| Crystal | Space group | System | Method | Remark | Result |
|---|---|---|---|---|---|
| CuAl3 | C2/c | - | optB88-vdW | - | volume per atom 15.3 A^3/atom |
| monoclinic K2CaSnO4 | P2/m, no. 10 | - | r2SCAN+D3(BJ) | - | total (electronic + ionic) dielectric constant 10.4 |
| orthorhombic InGa5NPBi4 | Pmm2, no. 25 | fixed InGa5NPSb4 cell | PBEsol | without LO-TO splitting | highest optical phonon frequency at Γ 598 cm^-1 |
| trigonal Zr3NbGa2C2 | P3m1, no. 156 | - | PET-OMat-S (machine-learned potential) | - | volume per atom 16.4 A^3/atom |